* VFe2Al3 (space group P-3m1): DFT (r2SCAN) E_form -0.20 eV atom⁻¹
* MgTiSb2F12 (space group P3): r2SCAN+rVV10 E_form -3.10 eV atom⁻¹
* Zr7MnCo12ZnInSn6 (space group Imm2): DFT (r2SCAN) E_form -0.32 eV atom⁻¹
* Ba4PbBi2SbO12 (space group R-3): DFT (r2SCAN) E_form -2.08 eV atom⁻¹